Calculations on the (010) surface plane of Zn<sub>3</sub>Mg<sub>2</sub>SSe<sub>4</sub> [Cm] (8.1 Å slab) with r2SCAN yield a surface energy γ of 0.48 J m⁻².

With r2SCAN+SOC, we obtain for the hafnium zirconium titanium nitride HfZr<sub>3</sub>TiN<sub>5</sub> [I4mm] an average DOS within approximately ±0.4 eV of the Fermi level of 0.358 states/eV per atom.

With SevenNet-l3i5 (machine-learned potential), we obtain for the (100) surface of GdRu4Sn6 [I-42m] (10.2 Å film) a surface energy γ of 1.28 J m⁻².

With HSE06, we obtain for a neutral Te antisite on the Cd site (Te<sub>Cd</sub>) (site 1 of 4) in Zn<sub>3</sub>Cd<sub>4</sub>SeTe<sub>6</sub> [R3m] (42-site supercell) a calculated maximum gap around the Fermi energy of 1.077 eV and a calculated gap between the highest occupied and lowest unoccupied levels of 1.077 eV.

Calculations on the niobium copper telluride NbCuTe<sub>2</sub> [P2<sub>1</sub>/m] with PBEsol yield a cell volume per atom of 21.6 A^3/atom.

With r2SCAN+D4, we obtain for the (010) surface plane of GaIn<sub>3</sub>N<sub>2</sub>As<sub>2</sub> [Cm] (9.6 Å slab) (remark: doubtful: it includes the strain energy of another functional's geometry) a surface energy γ of 0.77 J m⁻².

With HISS, we obtain for a neutral Mn antisite on the Rh site (Mn<sub>Rh</sub>) in Ta-Mn-Ir-Rh compound TaMnIrRh [I-4m2] (32-site supercell) an average DOS within approximately ±0.4 eV of the Fermi level of 0.317 states/eV per atom, a spin polarization around the Fermi energy of -2.89 %, a total spin moment per cell of 3.879 μB and a highest spin magnetic moment among all atomic sites of 4.347 μB.

Calculations on the Co-Cu-Ag-Al compound Co<sub>2</sub>CuAg<sub>4</sub>Al [P4mm] with MACE-MPA-0 (machine-learned potential) yield a shear modulus (VRH average) of 41.50 GPa, a Young's modulus (Voigt–Reuss–Hill average) of 110.4 GPa, a highest zone-center phonon frequency of the computed cell of 265.0 cm^-1, a Poisson's ratio (Voigt–Reuss–Hill average) of 0.330, a polycrystalline P-wave velocity of 4.279 km/s and a shear sound speed (polycrystalline) of 2.157 km/s.